DFT results

compound & symmetry & system & theory & remark & density of states within about 0.4 eV of the Fermi level [states/eV per atom] \\
\hline
Y$_7$Ni$_2$TeSe & Imm2, #44 & uniaxial ε_[001] = +1%, ε$_⊥$ = 0 & DFT (r2SCAN) & doubtful: the average over energy may be far from the value at the Fermi level itself, and can even change the other way & 0.833 \\